Formula	Symmetry	System	Method	Remark	Result
ZrO2	P42/nmc	-	PBE	doubtful	orientationally averaged effective hole mass (harmonic average) 1.510 m_e
Janus SnSSe	-	-	r2SCAN+D3(BJ)-ATM	-	orientationally averaged effective hole mass (harmonic average) 0.703 m_e; isotropic shear modulus μ (Hill approximation) 20.16 GPa; VRH Young's modulus 49.99 GPa; C11 120.8 GPa; C12 32.39 GPa
rock-salt LiCl	Fm-3m	(001) plane strained biaxially by +2%	PBE	doubtful	orientationally averaged effective hole mass (harmonic average) 1.198 m_e
Ge4SSeTe2	Pm	+3.38% [100]/[010] shear strain	rev-vdW-DF2	doubtful: the gap is so narrow that the bands may be inverted	orientationally averaged effective hole mass (harmonic average) 0.192 m_e
ordered In0.5Al0.5N	P3m1	biaxially strained by +1.5% in the (0001) plane, cell otherwise fixed	PBE	-	orientationally averaged effective hole mass (harmonic average) 0.369 m_e; energy relative to the unstrained structure 6.313 meV atom⁻¹; mean in-plane stress σ∥ (positive = tensile) 4.917 GPa
Lu2ScAlO6	R3	-	PBE	doubtful	orientationally averaged effective hole mass (harmonic average) 2.237 m_e
Mo4S4Se3Te	Pm	-	r2SCAN+rVV10	-	orientationally averaged effective hole mass (harmonic average) 0.949 m_e
ordered WS1.5Te0.5	Imm2	+1% axial strain in the [100] direction	PBE+D3(BJ)	-	orientationally averaged effective hole mass (harmonic average) 2.191 m_e; energy relative to the unstrained structure 1.154 meV atom⁻¹; stress along the uniaxial loading direction (positive for tension) 1.979 GPa